Calculated properties

Si, In–Ni complex (In_Si–Ni_i), charge 0, spin 1/2, about Cs symmetry, nucleus: Si with 4 Si at 2.33 to 2.45 Å and 1 Ni at 2.37 Å, 2.37 Å from the atom with the most spin, mean of 2 alike by r2SCAN on HSE06 geometries (remark: the isotropic part lacks core polarization) → ²⁹Si a_iso 11.6 MHz, ²⁹Si anisotropic HFCC A_aniso (A∥ = A_iso + 2A_aniso) 1.18 MHz
alpha-Al2O3 (R-3c), C–Zn complex (C_O–Zn_Al), charge 0, spin 1/2, about C1 symmetry, nucleus: Zn with 4 O at 1.93 to 2.11 Å, part of the defect, 2.46 Å from the atom with the most spin by r2SCAN on HSE06 geometries (remark: this charge is never the stable one; the isotropic part lacks core polarization) → isotropic part of the zinc-67 hyperfine coupling -2.54 MHz, axial hyperfine parameter b(⁶⁷Zn) (where A∥ = a + 2b) 3.80 MHz
interstitial O2 in amorphous Ga-Zn-O (Ga:Zn = 1:1), mean across sites adjacent to voids by DD-PBE0 + transition-state theory with r2SCAN prefactors (remark: a learned potential made the glass; not checked against measurements; it may sooner change its charge at most sites; a lower hop is often missed; one hop doesn't show how mobile it is) → log10 rate of the lowest-barrier O2 diffusion hop, in s⁻¹, charge state 0, T = 100 °C -5.1, log10 rate of the lowest-barrier O2 diffusion hop, in s⁻¹, charge state 0, T = 250 °C -0.2, log10 rate of the lowest-barrier O2 diffusion hop, in s⁻¹, charge state 0, T = 400 °C 2.6
a-InGaZnO (In:Ga:Zn = 1:2:1), In atom (bonded to 5 O at 2.01 to 2.19 Å), quenched structure 5, no defects by HSE06 on r2SCAN geometries (remark: such values missed their lab check, which had only other elements; a learned potential made the glass) → C_Q (e²qQ/h) of ¹¹⁵In 253 MHz
SiC (P6_3mc), 6H, uniaxial tensile stress along [0001] by r²SCAN (remark: on a coarse k-mesh that may miss the band edges) → bandgap at the r2SCAN peak stress 2.30 eV
gaseous ZrCpBr, name: bromo(cyclopentadienyl)zirconium by binary-encounter-Bethe (BEB) theory on G0W0 levels//ωB97X-D3(BJ) (remark: not checked against measurements) → total electron-impact ionization cross section at 50 eV 21.8 Å², total electron-impact ionization cross section at 70 eV 22.2 Å², total electron-impact ionization cross section at 100 eV 21.0 Å², total electron-impact ionization cross section at 200 eV 16.1 Å², total electron-impact ionization cross section at 500 eV 9.22 Å², total electron-impact ionization cross section at 1000 eV 5.53 Å²
rhombohedral LaAlO3, Ca–vacancy complex (Ca_La–Vac_O), charge +1, atom: Ca with 11 O at 2.44 to 2.87 Å and 2 Al at 3.12 to 3.13 Å, part of the defect by r²SCAN → ground-state Bader charge of Ca 1.61 e
V_Ga near the interface of Al2SiO5 with the (0001) face of GaN, GaN side of interface 2, the N-face (000-1) of GaN facing Al2SiO5, 1.5 Å in, 4 N neighbours by HISS (remark: one site in one model; shallow levels aren't counted; the defect moves or rebonds away from this site; includes a wider rearrangement of the stack) → equilibrium trap charge state with the Fermi level at Ev of GaN 4 e, most stable defect charge when the Fermi energy is at the bottom of the GaN conduction band -3 e
HfZrO4 (Pc), Cr substitutional on Hf, polar orthorhombic phase, Hf and Zr in alternate (001) planes, charge -2, spin 2, about C1 symmetry, nucleus: Hf with 7 O at 2.04 to 2.29 Å, 3.69 Å from the atom with the most spin by HSE (remark: hardly checked against measurements for such a metal; the isotropic part lacks core polarization) → ¹⁷⁷Hf principal hyperfine coupling constant (smallest in magnitude) 0.74 MHz, ¹⁷⁷Hf A-tensor eigenvalue of intermediate magnitude 0.84 MHz, largest-magnitude principal value of the ¹⁷⁷Hf hyperfine tensor 1.03 MHz
amorphous Al2O3 film on amorphous InGaZnO4, In atom (bonded to 5 O at 2.04 to 2.46 Å; 2.9 Å from the defect's centre; 1.0 Å into the amorphous InGaZnO4 from the interface) at an O vacancy with added H (charge +3; 1.6 Å into the amorphous InGaZnO4 from the interface) in a stack by HSE06 ΔSCF (remark: atoms' shifts narrowly missed their lab check; one small model of the interface; includes a wider rearrangement of the stack; an unsure alignment; atoms move off their sites; the passivant doesn't stay bonded at the defect) → In 3d binding energy shift with respect to the same atom without the defect 0.63 eV
H2O* decomposition to OH* + H* over Rh(111) in the presence of coadsorbed ethylcyclopentadienyl (EtCp) at 1.9 nm⁻², 1.57 nm² of surface per periodic cell by optB88-vdW//rev-vdW-DF2 (remark: the same calculation in rev-vdW-DF2 missed its lab check on clean surfaces' barriers) → activation energy from the adsorbed reactant 0.78 eV, reverse activation energy relative to the separately adsorbed products 0.80 eV, transition-state energy relative to the gas-phase reactant 0.29 eV
alpha-quartz SiO2 (P3_221), vacancy–H complex (Vac_Si–H_i), net spin moment: 1 μB for charge -2, 0 μB for charge -3, metastable defect configuration for charge -2 by r²SCAN (remark: one charge is never the lowest (negative U); an unsure charge correction; such energies were too low in their lab check) → Eem for electron capture at q = -2 (vertical, if radiative) 2.26 eV, vertical photoionization energy for electron emission from charge state -3 4.08 eV, Eem^vert (h⁺ capture, initial q = -3) 2.52 eV, optical ionization energy (vertical) for hole detrapping from charge -2 4.35 eV
2H-WS2 (P63/mmc), N on S's site next to N on S's site, 2H polytype, at the measured lattice, charge 0, Cs symmetry, local vibrational mode: the 2nd highest of 8, shared by the defect's N and N by HSE → harm. freq. 623 cm⁻¹
beta-Ga2O3 (C2/m), W on Ga's site, octahedral Ga site, charge +2, 1 unpaired electron by HSE → nearest-neighbor W–O distance 1.91 Å, spring constant for stretching between tungsten and the closest oxygen atom 12.3 eV/Å², W–O distance (2nd to 3rd nearest O atoms) 1.93 Å, W–O stretching force constant for the 2nd to 3rd nearest O atoms 14.8 eV/Å², distance between W and its 4th closest O neighbour 1.94 Å, k_stretch(W–O) for the 4th nearest O 10.4 eV/Å²
wurtzite ZnO (P63mc), Tc on Zn's site, charge +1, spin 2, about Cs symmetry, nucleus: O with 3 Zn at 1.95 to 1.98 Å and 1 Tc at 2.19 Å, 2.19 Å from the atom with the most spin by DD-PBE0 on HSE06 geometries → isotropic part of the ¹⁷O hyperfine tensor -21.1 MHz, axial component of the ¹⁷O hyperfine tensor, (A∥ − A_iso)/2 -2.22 MHz, ¹⁷O NQCC -0.91 MHz, atomic spin population (Voronoi partitioning) 0.159 electrons
amorphous In2O3, O atom (bonded to 4 In; 2.81 Å from the defect) at an O vacancy (charge +2; the missing O was bonded to 3 In; nearest metals In at 2.1 Å, In at 2.2 Å, In at 2.5 Å, In at 3.4 Å and In at 3.8 Å) by HSE06 on r2SCAN geometries (remark: such values missed their lab check; a learned potential made the glass) → ¹⁷O NMR quadrupolar coupling parameter C_Q 2.52 MHz
a-InGaZnO (In:Ga:Zn = 2:1:2), O atom (bonded to 1 In, 1 Ga and 1 Zn; to 2 In, 1 Ga and 1 Zn without the defect; 3.13 Å from the defect) at interstitial H (charge -1; as a hydroxyl; nearest metals Zn at 2.6 Å, Zn at 2.7 Å, In at 2.7 Å, Ga at 3.0 Å and Zn at 3.2 Å) by r²SCAN (remark: not checked against measurements; a learned potential made the glass; it may ionize in a larger cell; metals trap two of the electrons, and in HSE06 such forms are almost never as stable as charge +1; includes a lasting rearrangement of the glass; without the cell's charged background, about 0.2 eV higher per unit of positive charge; with the core hole its sign may differ) → O 1s BE shift (initial state only) vs. mean O BE of the defect-free film -0.05 eV, O 1s binding energy shift without final-state effects, relative to the same atom in the absence of the defect 0.15 eV
2H-MoS2 (P63/mmc), N on S's site next to Ti on Mo's site, 2H polytype, at the measured lattice, charge -1, Cs symmetry, local vibrational mode: the 2nd highest of 5, mainly a stretch of Ti-N by GGA-PBEsol → harm. freq. 569 cm⁻¹
amorphous In-Ga-Zn oxide (In:Ga:Zn = 1:3:2), Zn atom (bonded to 5 O; 3.40 Å from the defect) at interstitial H (charge -1; as H on metal; nearest metals Ga at 1.8 Å, In at 2.1 Å, Ga at 2.5 Å, Zn at 2.6 Å and Ga at 2.6 Å) by HSE06 on r2SCAN geometries (remark: such values missed their lab check; a learned potential made the glass; usually not the lowest form at this charge) → C_Q(⁶⁷Zn) 24.1 MHz
shorted FeCAP made of (111)-oriented Pca21 Hf0.5Zr0.5O2 and Ru(0001) electrodes, 6-cation-layer film, cation-ordered, strained hcp Ru electrodes matching the film, abrupt single domain, cubic fluorite taken as zero polarization, W in place of Ru in the top electrode's first plane, the top interface at the head of P by r2SCAN+rVV10 (remark: not checked against measurements; the film became distorted at an interface) → ratio of the out-of-plane polarization in the middle of the film to that of the bulk 82 %
gaseous TeO2Cl, name: chlorodioxotellurium by binary-encounter-Bethe (BEB) theory on G0W0 levels//ωB97X-D3(BJ) (remark: not checked against measurements) → total electron-impact ionization cross section at 100 eV 10.3 Å², total electron-impact ionization cross section at 200 eV 8.37 Å², total electron-impact ionization cross section at 500 eV 4.98 Å², total electron-impact ionization cross section at 1000 eV 3.03 Å²
AlN, B–N complex (B_Al–N_i), charge +2, Cs symmetry, atom: the defect's N, with 2 N and 1 B as neighbours by r²SCAN → largest eigenvalue of the on-site force-constant matrix (all other atoms held fixed) 61.2 eV/Å², on-site IFC (intermediate axis, other atoms fixed) 27.2 eV/Å², minimum principal value of the onsite force-constant tensor Φii (all other atoms clamped) 7.19 eV/Å²
a-InGaZnO (In:Ga:Zn = 1:3:6), O atom (neighbours Zn at 1.93 Å (which has 4 O), Zn at 1.95 Å (4 O), Zn at 1.98 Å (3 O), Zn at 2.17 Å (5 O); 3.12 Å from the defect) at interstitial H (charge -1; as H on metal; nearest metals Zn at 1.6 Å, In at 2.2 Å, Zn at 2.6 Å, Ga at 2.7 Å and Ga at 3.1 Å) by LAK on r2SCAN geometries (remark: such values missed their lab check; a learned potential made the glass; usually not the lowest form at this charge; includes a lasting rearrangement of the glass) → ¹⁷O NMR quadrupolar coupling parameter C_Q 2.11 MHz, quadrupolar asymmetry 0.59
Ni2Si (Pnma), vacancy-mediated migration of Cu, Ni sublattice, paired with V_Ni, lattice parameters b < a < c by r²SCAN (remark: not checked against measurements; activation energies built on it missed their lab check) → diffusion barrier along [010] 1.21 eV, upper bound on the migration barrier within the (100) plane 1.32 eV, upper bound on the migration barrier for three-dimensional diffusion 1.46 eV, highest transition-state energy among the impurity hops, referenced to the ground-state impurity–vacancy complex 1.21 eV